DFT results

| compound | case | method | remark | result |
|---|---|---|---|---|
| aqueous OH⁻ etching of the Si-O bond of Si(OH)₃-OH | 6 further explicit waters, etchant at 1 mol/L, associative path | ωB97M-V/SMD//B3LYP-D4 | this method missed its lab check; the change with temperature is unreliable | Gibbs free energy barrier at 80 °C (largest rise from the reactants or any preceding minimum) 57.3 kJ mol⁻¹; log10 of the Eyring rate constant per bond (s⁻¹) at 80 °C and 1 M etchant 4.4 |
| the aqueous cleavage of the In-N bond of InF2(H2O)-NHIn(OH)2(H2O) (a cluster model of InN) by H2O2 (keeping its O-O bond) | 3 further explicit waters, etchant at 1 mol/L, a path on which the metal first binds the new group | ωB97M-V/SMD//B3LYP-D4 | this method missed its lab check; the change with temperature is unreliable; the metal has fewer neighbors than in many solids, so may react far more easily than its film; the metal may hold too few waters; ωB97M-V's barriers on metals are below measured ones; forms with a further bridge, which can be much lower, were left out | Gibbs free energy barrier at 80 °C (largest rise from the reactants or any preceding minimum) 71.4 kJ mol⁻¹; log10 of the Eyring rate constant per bond (s⁻¹) at 80 °C and 1 M etchant 2.3 |
| reaction of the SiGe model cluster Si(GeH₃)₂(OH)-GeH₃ with OH⁻ and N(CH₃)₄⁺ in water that breaks the Si–Ge bond | 3 further explicit waters, etchant at 1 mol/L, its parts already together, associative path | ωB97M-V/SMD//B3LYP-D4 | this method missed its lab check; the change with temperature is unreliable; ωB97M-V's barriers for Ge and SiGe are far above those from measured etch rates | Gibbs free energy barrier at 80 °C (largest rise from the reactants or any preceding minimum) 57.3 kJ mol⁻¹; log₁₀(k_TST/s⁻¹) per bond (80 °C, [preassociated etchant] = 1 M) 4.4 |
| Mo–N bond cleavage in MoO₂(OH)-NHMoO₂OH (a cluster model of an oxidized molybdenum nitride surface) by OH⁻ in aqueous solution | 3 further explicit waters, etchant at 1 mol/L, hydrolysis | ωB97M-V/SMD//B3LYP-D4 | this method missed its lab check; the change with temperature is unreliable; the metal has fewer neighbors than in many solids, so may react far more easily than its film; the metal may hold too few waters; ωB97M-V's barriers on metals are below measured ones; forms with a further bridge, which can be much lower, were left out | Gibbs free energy barrier at 80 °C (largest rise from the reactants or any preceding minimum) 2.4 kJ mol⁻¹; log10 of the Eyring rate constant per bond (s⁻¹) at 80 °C and 1 M etchant 12.5 |
| the aqueous cleavage of the Si-O bond of Si(CH=CH2)(CH3)2-OSiH3 (a cluster model of a silylated oxide or low-k film) by water | 3 further explicit waters, in pure water, direct path with no adduct | ωB97M-V/SMD//B3LYP-D4 | this method missed its lab check; the change with temperature is unreliable | Gibbs free energy barrier at 80 °C (largest rise from the reactants or any preceding minimum) 147.8 kJ mol⁻¹; log10 of the per-bond transition state theory rate in s⁻¹ at 80 °C in pure H2O -9.0; Gibbs free energy barrier at 160 °C (largest rise from the reactants or any preceding minimum) 163.1 kJ mol⁻¹; log10 of the per-bond transition state theory rate in s⁻¹ at 160 °C in pure H2O -6.7 |
| Si-F scission by OH⁻ (aq., Si(SiH₃)₃-F cluster for post-halogen-etch Si) | 6 further explicit waters, etchant at 1 mol/L, associative path | ωB97M-V/SMD//B3LYP-D4 | this method missed its lab check; the change with temperature is unreliable | Gibbs free energy barrier at 80 °C (largest rise from the reactants or any preceding minimum) 16.8 kJ mol⁻¹; log10 of the Eyring rate constant per bond (s⁻¹) at 80 °C and 1 M etchant 10.4 |
| pure-water hydrolysis of Si-O in Si(CF₃)(OH)₂-OSiH₃, a cluster model of a low-κ film or a silane monolayer | 3 further explicit waters, in pure water, associative path | ωB97M-V/SMD//B3LYP-D4 | this method missed its lab check; the change with temperature is unreliable | Gibbs free energy barrier at 80 °C (largest rise from the reactants or any preceding minimum) 53.1 kJ mol⁻¹; log10 of the per-bond transition state theory rate in s⁻¹ at 80 °C in pure H2O 5.0; Gibbs free energy barrier at 160 °C (largest rise from the reactants or any preceding minimum) 69.0 kJ mol⁻¹; log10 of the per-bond transition state theory rate in s⁻¹ at 160 °C in pure H2O 4.6 |
| attack of aqueous HF on Ge(GeH₃)(SiH₃)₂–H (molecular model of SiGe) with Ge–H bond rupture | 3 further explicit waters, etchant at 1 mol/L, direct path with no adduct | ωB97M-V/SMD//B3LYP-D4 | this method missed its lab check; the change with temperature is unreliable; ωB97M-V's barriers for Ge and SiGe are far above those from measured etch rates | Gibbs free energy barrier at 80 °C (largest rise from the reactants or any preceding minimum) 158.2 kJ mol⁻¹; log10 of the Eyring rate constant per bond (s⁻¹) at 80 °C and 1 M etchant -10.5 |
| the aqueous cleavage of the Si-Si bond of SiH(SiH3)2-SiH3 (a cluster model of silicon) by HF | 1 further explicit water, etchant at 1 mol/L, associative path | ωB97M-V/SMD//B3LYP-D4 | this method missed its lab check; the change with temperature is unreliable | Gibbs free energy barrier at 80 °C (largest rise from the reactants or any preceding minimum) 167.5 kJ mol⁻¹; log10 of the Eyring rate constant per bond (s⁻¹) at 80 °C and 1 M etchant -11.9 |
| the aqueous cleavage of the Si-Si bond of Si(SiH3)F2-SiH3 (a cluster model of silicon) by HF2⁻ | no further explicit waters, etchant at 1 mol/L, associative path | ωB97M-V/SMD//B3LYP-D4 | this method missed its lab check; the change with temperature is unreliable; with so few waters the barrier may be far off | Gibbs free energy barrier at 80 °C (largest rise from the reactants or any preceding minimum) 61.3 kJ mol⁻¹; log10 of the Eyring rate constant per bond (s⁻¹) at 80 °C and 1 M etchant 3.8 |
| acid-hydrolytic rupture of the Si–N linkage of SiF₃-NHSi(OH)₃ (a molecular model of silicon nitride) by H₃O⁺ in aqueous media | 3 further explicit waters, etchant at 1 mol/L, associative path | ωB97M-V/SMD//B3LYP-D4 | this method missed its lab check; the change with temperature is unreliable; ωB97M-V's Si-N barriers are far below those from measured etch rates | Gibbs free energy barrier at 80 °C (largest rise from the reactants or any preceding minimum) 71.3 kJ mol⁻¹; log10 of the Eyring rate constant per bond (s⁻¹) at 80 °C and 1 M etchant 2.3; Gibbs free energy barrier at 160 °C (largest rise from the reactants or any preceding minimum) 90.9 kJ mol⁻¹; log10 of the Eyring rate constant per bond (s⁻¹) at 160 °C and 1 M etchant 2.0 |
| the aqueous oxidation of the Si-Si bond of Si(SiH3)(OH)2-SiH3 (a cluster model of silicon) by HO2⁻ | 4 further explicit waters, etchant at 1 mol/L, multistep oxidation | ωB97M-V/SMD//B3LYP-D4 | this method missed its lab check; the change with temperature is unreliable | Gibbs free energy barrier at 80 °C (largest rise from the reactants or any preceding minimum) 29.4 kJ mol⁻¹; log10 of the Eyring rate constant per bond (s⁻¹) at 80 °C and 1 M etchant 8.5 |